First-principles data

With HSE, we obtain for CN$_{4}$Si$_{2}$ (Aea2) (+1.2% uniaxial strain along [100]) a calculated smallest direct gap of 5.884 eV, a ΔE vs. the undeformed cell of 0.898 meV/atom and a longitudinal stress in uniaxial tension (+) or compression (−) of 1.814 GPa.
Calculations on LaTaPO (P4/nmm) with r²SCAN yield a volume per atom of 18.7 Å³/atom.
With r²SCAN+D3(BJ)-ATM, we obtain for AuCaPt$_{2}$Y$_{2}$ (I4mm) a formation energy per atom of -1.11 eV/atom.
With PBEsol+DMFT, we obtain for CoGaNi$_{2}$ (P4/mmm) (-3% uniaxial strain along [001], other dimensions held) a largest paramagnetic-state d-shell local moment at long times of 1.136 μ_B, a max. d-shell μ$_{inst}$ of 1.654 μ_B and a quasiparticle mass enhancement of 2.959.
With r²SCAN, we obtain for BaO$_{6}$RaSnZr (F$\bar{4}$3m) (remark: doubtful) a directionally averaged hole effective mass (harmonic mean) of 1.274 m0.
With MACE-MPA-0 (machine-learned potential), we obtain for Mo$_{2}$PtS$_{8}$Sn (P$\bar{6}$m2) (remark: doubtful: it includes the strain energy of another functional's geometry) a formation energy per atom of -0.35 eV/atom.
With PET-OMat-S (machine-learned potential), we obtain for HfN$_{4}$NbZr$_{2}$ (Pmm2) a bulk modulus B of 251 GPa.
With r²SCAN, we obtain for Sr3CaPt6Zn2 (R3m) a formation energy per atom of -0.89 eV/atom.
With PBEsol+D3(BJ), we obtain for MgO$_{2}$Sr (P4/nmm) (on the lattice of BaMgO2) a calculated smallest direct gap of 2.900 eV.
With GGA-PBEsol, we obtain for CaF$_{6}$Sr$_{2}$ (Immm) a Debye temperature derived from elastic moduli of 399.4 K.
Calculations on CsHSe (P2$_{1}$/m) with LDA (remark: doubtful: it includes the strain energy of another functional's geometry) yield a formation energy per atom of -0.73 eV/atom. When CsHSe (Pm-3m) is measured, the formation enthalpy is -36.7 kcal/mol (298 K).
Calculations on NbPtZn (P$\bar{6}$m2) with HSE yield a formation energy per atom of -0.59 eV/atom.